Task: estimate the r2SCAN+rVV10 result for the etch step (*O)SiF3 + HCOOH(g) → *OH + SiF3(OCHO)(g) (HCOOH breaking the last Si-O back bond; once the site has reacted with 2 HF) on amorphous SiO2 surface with a coverage of 4.1 OH/nm² (initial coordination shell of the reacting Si: 3 F at 1.56, 1.57 and 1.57 Å plus 1 O at 1.60 Å, scissile bond 1.60 Å, supercell area 1.45 nm²) (remark: one patch of a glass that a learned potential made; one site of one small amorphous model; the saddle covers only a later part of the step; the surface is metastable, as it has a lower form; charges from the smooth valence density).
Answer: net Bader charge on the Si atom involved in the reaction at the transition state 3.27 e and net Bader charge on the H atom involved in the reaction at the transition state 0.70 e